Formula	Symmetry	System	Theory	Remark	Result
neutral Ne atom interacting with a neutral Ni atom in vacuum	-	classical trajectories on the repulsive branch of the lowest potential curve found, at the stated c.m. energy	scalar-relativistic MP2	not checked against measurements; less sure, as one determinant describes the pair poorly	momentum transfer cross-section σ_mt at a collision energy of 100 eV 2.50 Å²; momentum transfer cross-section σ_mt at a collision energy of 300 eV 1.42 Å²; momentum transfer cross-section σ_mt at a collision energy of 1000 eV 0.678 Å²; momentum transfer cross-section σ_mt at a collision energy of 3000 eV 0.315 Å²
clean TiN(100)	-	reaction Ru(tmm)(CO)3 → C7H5O3Ru* + H* (by C-H scission, with the H going to the surface's N; Ru(tmm)(CO)3 = tricarbonyl(trimethylenemethane)ruthenium), 1.16 nm² periodic slab model	optB88-vdW//r2SCAN+rVV10	not checked against measurements	reaction energy to the adsorbed products, relative to the separated reactants 0.22 eV
amorphous NiAl	-	melt-quenched	r2SCAN on PBEsol geometries	a learned potential made the glass	approximate Ni contribution to the projected density of states at the Fermi level 91 %; approximate Al contribution to the projected density of states at the Fermi level 9 %
clean GaN(10-10) surface	-	reaction In (adatom) + Ga (top layer) → In (top layer) + Ga (adatom) (an adatom's exchange into the top layer), 1.32 nm² simulation cell	r2SCAN+rVV10	-	change in activation barrier due to zero-point energy -0.03 eV; difference in zero-point energy between products and reactants (products minus reactants) -0.01 eV
amorphous In2O3	-	H atom (neighbours In at 1.78 Å (which has 5 O), In at 2.16 Å (4 O); nearest O at 2.42 and 2.60 Å; H at 2.09 Å) at an O vacancy holding two H (charge 0; as two H on metals; the missing O was bonded to 4 In; nearest metals In at 1.8 Å, In at 2.4 Å, In at 2.5 Å, In at 3.1 Å and In at 3.7 Å)	LAK on r2SCAN geometries	such values missed their lab check, which had only other elements; a learned potential made the glass	²H quadrupole coupling constant C_Q 0.054 MHz; electric-field-gradient (EFG) asymmetry η 0.16
beta-Si3N4	P63/m	Mg on Si's site next to a vacancy of N, charge 0, spin 1/2, on the N site with 3 Si at a mean 1.73 Å, about Cs symmetry, nucleus: N with 3 Si at 1.69 to 1.75 Å, 1.69 Å from the atom with the most spin	DD-PBE0 on HSE06 geometries	this charge is never the stable one	¹⁴N Fermi contact hyperfine constant 18.1 MHz; ¹⁴N anisotropic hyperfine constant b (A∥ = a + 2b) 3.32 MHz; ¹⁴N nuclear quadrupole coupling constant -2.03 MHz; Voronoi atomic spin population ρ 0.066 electrons
AlCl3 adsorbed on bare Ru(10-10)	-	coverage 1.09 per nm², intact	vdW-DF2	the same calculation in r2SCAN+rVV10 missed its lab check	adsorption energy relative to ½ Al2Cl6 -1.56 eV
Al3O3N with an amorphous structure	-	one Ar atom, at the bottleneck of one simulation cell, within a ring of 5 Al, 1 N and 4 O, centered 1.76 Å from the nearest atom of the unperturbed glass, shortest contact Ar···O 2.42 Å	PBE0-D3(BJ) on r2SCAN+rVV10 geometries	not checked against measurements; a learned potential made the glass; bonds of the glass change	activation energy of permeability (peak of the lowest-barrier path across the glass, gas-phase reference) 4.88 eV; E_a for diffusion (highest transition state on the easiest route through the glass vs. the most stable site) 3.39 eV
first intermediate in the aqueous cleavage of the Si-O bond of Si(OSiH3)(OH)2-OSiH3 (a cluster model of SiO2) by HF with acetic acid	-	3 further explicit waters, etchant at 1 mol/L, its parts already together, associative path; at this point: adduct	ωB97M-V/SMD//B3LYP-D4	-	Si(central)–O(leaving) Wiberg index 0.51; intrinsic atomic orbital partial charge on the central silicon atom 1.90 e; IAO charge q(O) of the leaving atom -1.00 e; Si–F Wiberg index for the newly created bond 0.49
bare Al(111) slab	-	surface Al atom (bonded to 7 Al, and to Cl and Mo of the adsorbate; 0.3 Å above the adsorbate-free surface's top heavy atom) beside the adsorbed product of the step MoCl5 → MoCl4* + Cl*, areal coverage of 0.91 per square nanometer	RPBE ΔSCF on r2SCAN+rVV10 geometries	its lab check passed, but had no case like this; the product may have lower forms	Al 2p3/2 BE (vs. E_F, one-point calibration to experiment) 73.20 eV; Al 2p3/2 CLS relative to the substrate component 0.55 eV
cobalt	Fm-3m	freestanding 1.21-nm-thick (100)-oriented thin film, 7 ML thick	r2SCAN on rescaled PBEsol geometries	this method missed its lab check on elements' work functions	workfunction ϕ 4.34 eV
gas-phase dissociation Mo(Me-amd)2⁻ (rearranged) → Mo(Me-amd)⁻ + Me-amd	-	Me-amd: N,N'-dimethylacetamidinato	ωB97M-V//ωB97X-D3(BJ)	not checked against measurements; a ground state's spin is unsure; the ion is at best metastable	E_diss at 0 K 3.56 eV
dissociative electron capture by gaseous AlOBr to give AlBr⁻ and atomic oxygen	-	-	B2GP-PLYP-D3(BJ)//ωB97X-D3(BJ)	not checked against measurements	thermodynamic threshold energy at 0 K 4.18 eV
Pca2₁ Hf0.5Zr0.5O2 with 6.25% Ge on the cation sites	-	biaxially strained (+1%) (111) film, single Hf15Zr15Ge2O64 SQS, coherent polarization reversal, O-crossing path through Pbcm (cation planes traversed)	r2SCAN meta-GGA	not checked against measurements	ΔE_sw (switching barrier) 195.7 meV per formula unit; E_reversed − E_initial (dopants fixed in place) 3.3 meV per formula unit; P_sp (half the switching charge along c) 81.6 μC cm⁻²
SiHCl2/Mo(321)	-	-	RPBE//rev-vdW-DF2	the same calculation in rev-vdW-DF2 missed its lab check	formation energy E_f with respect to gaseous HCl, SiH4 and H2 -3.29 eV
bare GaP(110)	-	recoil ejection of P from the surface, kick along the outward normal to the P atom, which has 3 P-Ga bonds to the surface and lies 0.01 Å below the highest atom, 1.25 nm² cell at 0 K, one trajectory after a recoil of 8.15 eV	r2SCAN molecular dynamics	-	restoring force on P at 88.89 fs 0.36 eV/Å
a shorted capacitor of tetragonal (P4mm) KNbO3 (001) between Rh(001) electrodes	-	17 cation planes thick, ending in NbO2, fcc Rh strained to fit the film, abrupt single-domain model	HSE06 band edges on the r2SCAN+rVV10 line-up	this method missed its lab check; sensitive to the k-mesh; carriers spilled into the film in r2SCAN+rVV10, so barriers and fields reflect a pinned band edge, not the interface	electron barrier height for polarization directed away from the interface 0.38 eV; Φ_n (P pointing toward the interface) -0.28 eV; hole Schottky barrier height with polarization pointing away from the interface 2.53 eV; hole barrier Φ_h at the interface with positive bound polarization charge 3.19 eV
tungsten disilicide	I4/mmm	C11b, tension ∥ [100] plus a constant hydrostatic stress σ_h = 2 GPa (tensile), other σ_ij relaxed, σ and ε referenced to the state under σ_h alone	RPBE	-	tensile Cauchy stress σ at a strain of 1% 3.57 GPa; tensile Cauchy stress σ at a strain of 2.5% 8.53 GPa; tensile Cauchy stress σ at a strain of 5% 15.9 GPa; tensile Cauchy stress σ at a strain of 7.5% 22.1 GPa; tensile Cauchy stress σ at a strain of 10% 27.4 GPa; tensile Cauchy stress σ at a strain of 12.5% 31.5 GPa
Pt5ZnAs	P4/mmm	DFT-r2SCAN optimised crystal structure	PBEsol + Boltzmann transport with a constant mean free path	not checked against measurements	three-axis average of the transverse orbital MR at a field-mean free path product of 100 T nm 1.6 %; three-axis average of the transverse orbital MR at a field-mean free path product of 1000 T nm 36 %; orbital Δρ/ρ (B ∥ I, three-axis average, Bℓ = 100 T nm) 0.56 %; orbital Δρ/ρ (B ∥ I, three-axis average, Bℓ = 1000 T nm) 13 %
α-quartz SiO2	P3221	F on O's site next to a vacancy of O, charge +1	r2SCAN meta-GGA	such values missed their lab check	initial-state O 1s core-level binding energy shift relative to the pristine crystal for an atom 3.4 Å from the defect center 1.37 eV; initial-state O 1s core-level binding energy shift relative to the pristine crystal for an atom 3.6 Å from the defect center 0.96 eV; initial-state O 1s core-level binding energy shift relative to the pristine crystal for an atom 3.8 Å from the defect center 1.41 eV; initial-state O 1s core-level binding energy shift relative to the pristine crystal for an atom 4.1 Å from the defect center 0.77 eV; initial-state O 1s core-level binding energy shift relative to the pristine crystal for an atom 4.3 Å from the defect center 0.67 eV
the first transition state in the aqueous cleavage of the B-F bond of [B(OH)3-F]⁻ by water	-	3 further explicit waters, in pure water, dissociative path; at this point: B-F breaks	ωB97M-V/SMD//B3LYP-D4	-	B(central)–F(leaving) Wiberg index 0.27; intrinsic atomic orbital partial charge on the central boron atom 0.93 e; IAO charge q(F) of the leaving atom -0.63 e
aluminum arsenide	F-43m	CTB on (111), rotational twin, ε_zz = +3% (z normal to the twin plane), with the work term at that fixed stress included	r2SCAN meta-GGA	not checked against measurements	fault energy per unit area 7.6 mJ/m²
neutral Ar atom interacting with a neutral Ni atom in vacuum	-	lowest electronic state found, head-on collision, vs. center-of-mass energy	scalar-relativistic Hartree-Fock	not checked against measurements	minimum interatomic separation R_min in a collision at 1000 eV 0.4951 Å; minimum interatomic separation R_min in a collision at 3000 eV 0.330 Å
amorphous HfO2 film surface carrying 6.7 fluorine atoms per nm²	-	top Hf atom (originally bonded to 5 F and 1 O) carrying 3 hfac (the surface has 3 F fewer), in-plane supercell area: 1.19 nm2	r2SCAN+rVV10	a state may be metastable; crowded by its periodic images; one patch of a glass that a learned potential made; the surface is metastable, as it has a lower form	Bader charge of the Hf atom 2.83 e; sum of the Bader charges of the ligands -2.32 e; outward relaxation of the Hf atom 0.39 Å; shortest Hf–surface bond length 1.94 Å; CN of Hf to the surface (remaining bonds, excluding ligands) 4
fcc niobium dihydride	-	-	r2SCAN+rVV10//rev-vdW-DF2	not checked against measurements	enthalpy of formation at 298 K from solid Nb and H2 gas at 1 bar (harmonic approximation) -0.255 eV per atom
indium gallium zinc oxide	P2/m	substitutional Tc on the Ga site, Ga and Zn ordered in rows, charge +2, spin 1, about Cs symmetry, nucleus: Zn with 4 O at 1.93 to 2.05 Å, 3.29 Å from the atom with the most spin, mean of 2 alike	r2SCAN on HSE06 geometries	-	eQV_zz/h (⁶⁷Zn) 12.6 MHz; Voronoi atomic spin population ρ 0.005 electrons
gas-phase reaction GaMe2(NHEt) → GaHMe2 + HN=CHMe	-	-	transition-state theory on r2SCAN-D4//PBE0-D3(BJ)	not checked against measurements; the saddle lies below the separated products	log10 of the HPL rate constant k∞ in s⁻¹ at 200 °C -2.1; log10 of the HPL rate constant k∞ in s⁻¹ at 300 °C 0.6; log10 of the HPL rate constant k∞ in s⁻¹ at 400 °C 2.4
parallel bilayer of HfS2 on H-MoTe2 in AbA CaB stacking	-	site order bottom to top, uppercase = anion, coherently strained layers	optB86b-vdW	not checked against measurements; rough, as the gap is nearly or fully closed; sensitive to the choice of valence shells	E_rel (reference: AbA BcA stacking) 31.18 meV per unit cell; d_int (distance between the layers' facing atomic planes) 3.325 Å
As DB with one Al, one Ga and one In back bond near the Al2O3/As-terminated In0.5Ga0.5As(001) interface	-	1.0 Å into the In0.5Ga0.5As from interface 2, the lower As-terminated (001) face of In0.5Ga0.5As against Al2O3, total charge +1, reaction: As-H → bare As + H in a nearby bond	HISS	one path at one site in one model; the bonds that change differ from those named; an end point may not be fully relaxed; more than one step, with one saddle converged; not checked against measurements	energy of the transition state relative to the neutral passivated site alone and a hole at the valence edge of In0.5Ga0.5As 1.49 eV
amorphous In-Ga-Zn-O (In:Ga:Zn = 2:1:1)	-	Zn atom (neighbours O at 1.93, 1.94, 1.95 and 1.99 Å; nearest metal Zn at 2.73 Å), defect-free quenched configuration #1	r2SCAN meta-GGA	not checked against measurements; a learned potential made the glass	initial-state Zn 1s core-level binding energy shift relative to the Zn average in the defect-free film -0.35 eV
the reaction cyclo[C(CHCH)CHCHCHCH]* + O* → cyclo[C(CHC)CHCHCHCH]* + OH* on Ir(111)	-	-	harmonic transition-state theory on RPBE//rev-vdW-DF2	-	log10 of the forward rate constant in site⁻¹ s⁻¹ at 200 °C and unit coverages -0.3; log10 of the forward rate constant in site⁻¹ s⁻¹ at 300 °C and unit coverages 2.1; log10 of the forward rate constant in site⁻¹ s⁻¹ at 400 °C and unit coverages 3.8; log10 of the backward rate constant in site⁻¹ s⁻¹ at 300 °C and unit coverages 4.2
aluminum-doped Hf0.5Zr0.5O2 in the polar Pca2_1 phase, Al on 6.25% of cation sites with compensating V_O on 1.56% of O sites	-	coherent with the (001) plane of the polar phase at +3% biaxial strain, in its own most stable orientation, one SQS supercell (Hf15Zr15Al2O63)	r2SCAN+rVV10	-	volume/cation 34.42 Å³; σ_in-plane, mean (+ tensile, − compressive) 7.4 GPa